Q: What does HSE06 give for a Si atom occupying a Hf lattice site in HfO₂ [Pca2₁, orthorhombic] (lowest-energy configuration for each charge state) (remark: not checked against measurements)?
A: The (1+/0) charge transition level above the VBM is 0.98 eV, the d(E_T − E_V)/dp, +1/0 level is -5 meV/GPa and the ∂(E_CBM − ε(+1/0))/∂P is 13 meV/GPa.

Q: What does r2SCAN+rVV10 give for O on an inner site of N in free-standing monolayer WSi2N4 (remark: one charge is never the lowest in HSE06 (negative U); such values missed their lab check)?
A: The (1+/0) charge transition level above the VBM is 1.52 eV, the (1+/0) charge transition level below the CBM is 0.72 eV, the vacuum-referenced (+1/0) charge transition level is -3.70 eV, the (0/1-) charge transition level above the VBM is 1.63 eV, the (0/1-) charge transition level below the CBM is 0.61 eV and the vacuum-referenced (0/-1) charge transition level is -3.58 eV.

Task: estimate the HSE06 result for interstitial H next to interstitial O in β-Si3N4 [P63/m] (net spin 1 μB at charge 0 and 0 μB at charge -1, in a metastable form at charge -1) (remark: one charge is never the lowest (negative U)).
Answer: (0/1-) charge transition level above the VBM 1.31 eV and (0/1-) charge transition level below the CBM 4.46 eV

Q: What does DD-r2SCAN give for a vacant N site adjacent to the H interstitial in alpha-GaN (overall spin moment 1 μB when the defect charge is +1, 0 μB when it is 0) (remark: one charge is never the lowest (negative U))?
A: The (1+/0) charge transition level above the VBM is 2.34 eV and the (1+/0) charge transition level below the CBM is 1.35 eV.

Q: What does r2SCAN+rVV10+SOC give for S_O point defect in suspended monolayer SnO (remark: such values missed their lab check)?
A: The (1+/0) charge transition level above the VBM is -0.12 eV, the (1+/0) charge transition level below the CBM is 3.53 eV, the vacuum-referenced (+1/0) charge transition level is -5.98 eV, the (0/1-) charge transition level above the VBM is 2.85 eV, the (0/1-) charge transition level below the CBM is 0.55 eV and the vacuum-referenced (0/-1) charge transition level is -3.01 eV.

Task: estimate the r2SCAN result for a Mg atom occupying a Si lattice site in alpha-quartz SiO₂ [P3₂21, trigonal] (overall spin moment 1 μB when the defect charge is +1, 0 μB when it is 0) (remark: it has rearranged away from the named sites; the same atoms are lower as another defect; the spin is unsure; this method missed its lab check).
Answer: (1+/0) charge transition level above the VBM 0.49 eV and (1+/0) charge transition level below the CBM 6.11 eV

Q: What does dielectric-dependent range-separated hybrid r2SCAN give for substitutional Ge on the B site next to V_N in suspended monolayer h-BN (remark: a charge is only barely stable; such values missed their lab check)?
A: The (2+/1+) charge transition level above the VBM is 0.06 eV and the vacuum-referenced (+2/+1) charge transition level is -7.79 eV.

Task: estimate the dielectric-dependent range-separated hybrid r2SCAN result for Pt_Mo in free-standing monolayer 2H-MoTe₂ (remark: such values missed their lab check).
Answer: (1+/0) charge transition level above the VBM 0.55 eV, (1+/0) charge transition level below the CBM 1.35 eV, vacuum-referenced (+1/0) charge transition level -4.85 eV, (0/1-) charge transition level above the VBM 1.27 eV, (0/1-) charge transition level below the CBM 0.64 eV and vacuum-referenced (0/-1) charge transition level -4.13 eV

Q: What does rev-vdW-DF2 give for Sb_Se in free-standing monolayer 2H-WSe₂ (remark: such values missed their lab check)?
A: The (1+/0) charge transition level above the VBM is -0.25 eV, the (1+/0) charge transition level below the CBM is 1.85 eV, the vacuum-referenced (+1/0) charge transition level is -5.56 eV, the (0/1-) charge transition level above the VBM is 0.52 eV, the (0/1-) charge transition level below the CBM is 1.08 eV and the vacuum-referenced (0/-1) charge transition level is -4.79 eV.

Task: estimate the r2SCAN+rVV10 result for Si_Mo in free-standing monolayer 2H-MoSe₂ (remark: such values missed their lab check).
Answer: (1-/2-) charge transition level above the VBM 1.74 eV, (1-/2-) charge transition level below the CBM -0.17 eV and vacuum-referenced (-1/-2) charge transition level -3.84 eV

Task: estimate the DD-r2SCAN result for the H interstitial in bixbyite Y₂O₃ (lowest-energy configuration for each charge state) (remark: not checked against measurements).
Answer: (1+/1-) charge transition level above the VBM 4.16 eV, d(E_T − E_V)/dp, +1/-1 level 3 meV/GPa and ∂(E_CBM − ε(+1/-1))/∂P 26 meV/GPa

Q: What does r2SCAN+rVV10 with HSE06 band edges give for a W atom occupying an Al lattice site in In₃AlAs₄ [P4̄3m, cubic] (alloy with an ordered atomic arrangement) (remark: spin-orbit coupling matters here, and is left out; less sure for a partly filled d or f shell; a charge may not be stable)?
A: The (2+/1+) charge transition level above the VBM is 0.02 eV and the (2+/1+) charge transition level below the CBM is 1.02 eV.

Task: estimate the r2SCAN result for nitrogen substituting for oxygen in amorphous InGaZnO₄ (where the host O had one 1.83 Å bond to Ga and two bonds to Zn of 1.93 and 1.96 Å) (remark: a learned potential made the glass; not checked against measurements, and a related check on crystals missed; one site in one model; includes a lasting rearrangement of the glass).
Answer: (1+/1-) charge transition level above the VBM 0.58 eV

Q: What does r2SCAN give for the nitrogen-on-oxygen substitutional defect in amorphous indium-gallium-zinc oxide (In:Ga:Zn molar ratio of 4:1:1) (on a fourfold-coordinated O site with In neighbors at 2.05, 2.18, 2.26 and 2.46 Å in the defect-free host) (remark: a learned potential made the glass; not checked against measurements, and a related check on crystals missed; one site in one model)?
A: The (1+/1-) charge transition level above the VBM is 1.01 eV.

Task: estimate the r2SCAN+rVV10 result for an adatom of O on free-standing monolayer BiOCl (remark: the same atoms are lower as another defect; a charge between them is left out, and may be lower; such values missed their lab check).
Answer: (2+/0) charge transition level above the VBM 0.60 eV, (2+/0) charge transition level below the CBM 2.60 eV and vacuum-referenced (+2/0) charge transition level -7.11 eV

Q: What does r2SCAN+rVV10 give for Ti_Hf in free-standing monolayer 1T-HfSe₂ (remark: the carrier is lower when delocalised; such values missed their lab check)?
A: The (2+/0) charge transition level above the VBM is -0.80 eV, the (2+/0) charge transition level below the CBM is 1.75 eV and the vacuum-referenced (+2/0) charge transition level is -6.69 eV.

Q: What does r2SCAN+rVV10 give for Ti adatom on freestanding monolayer 1T-HfS₂ (remark: depends on the cell's size; such values missed their lab check)?
A: The (0/1-) charge transition level above the VBM is 1.63 eV, the (0/1-) charge transition level below the CBM is 0.00 eV and the vacuum-referenced (0/-1) charge transition level is -5.08 eV.

Task: estimate the HSE06 result for W_S in free-standing monolayer 2H-MoS₂ (remark: such values missed their lab check).
Answer: (2+/1+) charge transition level above the VBM -0.41 eV, (2+/1+) charge transition level below the CBM 2.63 eV, vacuum-referenced (+2/+1) charge transition level -6.79 eV, (1+/0) charge transition level above the VBM 0.96 eV, (1+/0) charge transition level below the CBM 1.27 eV and vacuum-referenced (+1/0) charge transition level -5.42 eV

Q: What does r2SCAN give for the nitrogen-on-oxygen substitutional defect in amorphous indium-gallium-zinc oxide (In:Ga:Zn molar ratio of 1:4:1) (at an O site with original Ga–O bond lengths of 1.83, 1.92 and 2.15 Å) (remark: a learned potential made the glass; not checked against measurements, and a related check on crystals missed; one site in one model; includes a lasting rearrangement of the glass)?
A: The (1+/1-) charge transition level above the VBM is 0.90 eV.

Task: estimate the DD-RSH-CAM result for a Pt atom occupying a Ge lattice site in GeSi₃ [P4̄m2, tetragonal] (alloy with an ordered atomic arrangement) (remark: spin-orbit coupling matters here, and is left out; less sure for a partly filled d or f shell; a charge may not be stable; this method missed its lab check).
Answer: (0/1-) charge transition level above the VBM 0.85 eV and (0/1-) charge transition level below the CBM 0.04 eV

Task: estimate the PBEsol on r2SCAN geometries result for an Ir atom inserted into amorphous Si₃N₄ (cell average, taking the minimum-energy configuration from each cell) (remark: not checked against measurements; a learned potential made the glass; the guest binds to a flaw of the glass in some cells; charge or spin leaves the guest in some cells; an electronic state is unsure; inside a band).
Answer: (3+/2+) charge transition level above the VBM -0.01 eV

Task: estimate the r2SCAN with HSE06 band edges result for interstitial Al in HfZrO4 [P21] (an ordered alloy) (remark: a lower state may be missing; a charge may not be stable; the host's gap may be too narrow; the carriers probably lie mostly on the host's atoms).
Answer: (1+/0) charge transition level above the VBM 4.71 eV, (1+/0) charge transition level below the CBM 0.99 eV, (0/1-) charge transition level above the VBM 4.92 eV and (0/1-) charge transition level below the CBM 0.79 eV

Task: estimate the rev-vdW-DF2 result for titanium substituting for tungsten next to one hydrogen adatom in free-standing monolayer 2H-WS₂ (remark: the same atoms are lower as another defect; such values missed their lab check).
Answer: (0/1-) charge transition level above the VBM 0.65 eV, (0/1-) charge transition level below the CBM 1.22 eV and vacuum-referenced (0/-1) charge transition level -5.28 eV

Q: What does HSE06 give for an adsorbed O adatom on a free-standing single puckered layer of SnSe (remark: the same atoms are lower as another defect; an unsure charge correction; such values missed their lab check)?
A: The (0/2-) charge transition level above the VBM is 1.00 eV, the (0/2-) charge transition level below the CBM is 0.60 eV and the vacuum-referenced (0/-2) charge transition level is -3.78 eV.